First-principles data

Q: What does LAK ΔSCF on r2SCAN geometries give for a Zn atom (with a share of the trapped electrons; neighbours O at 1.99, 1.99 and 2.17 Å; nearest metal Ga at 2.43 Å; 4.09 Å from the defect) at interstitial H (charge -1; as a hydroxyl; nearest metals In at 2.5 Å, Ga at 2.6 Å, Ga at 2.7 Å, In at 2.8 Å and Ga at 2.9 Å) in InGaZnO₄ with an amorphous structure (remark: not checked against measurements; a learned potential made the glass; metals trap two of the electrons, and in HSE06 such forms are almost never as stable as charge +1; without the cell's charged background, about 0.2 eV higher per unit of positive charge)?
A: The Zn 2p core-level binding energy shift relative to the Zn average in the defect-free film is 0.10 eV.

Task: estimate the r2SCAN ΔSCF result for a Zn atom (neighbours O at 1.84, 1.88 and 1.97 Å; nearest metal In at 3.20 Å; 3.71 Å from the defect) at interstitial H (charge +1; as a hydroxyl; nearest metals In at 2.4 Å, In at 2.5 Å, In at 2.6 Å, In at 2.8 Å and In at 3.3 Å) in amorphous In-Zn-O with In:Zn = 5:1 (remark: not checked against measurements; a learned potential made the glass; without the cell's charged background, about 0.2 eV higher per unit of positive charge).
Answer: Zn 2p core-level binding energy shift relative to the Zn average in the defect-free film 0.33 eV